Computed values

crystal & symmetry & system & theory & result \\
\hline
Bi₂Cu₂AuNi₃ & Amm2 & - & MACE-MPA-0 (machine-learned potential) & E_f 0.13 eV/atom \\
WPd3Cu2 & P4/mmm & +2% biaxial strain in the (001) plane & PBEsol & calculated band-gap energy 0.00 eV \\
Ga₂InAgBa & Imm2 & - & SevenNet-l3i5 (machine-learned potential) & lowest zone-centre optic mode frequency (negative when imaginary) 48.35 cm-1 \\
wolframite-type TaGaO₄ & P2/c & - & PET-OMAD-S (machine-learned potential) & bulk modulus 206 GPa \\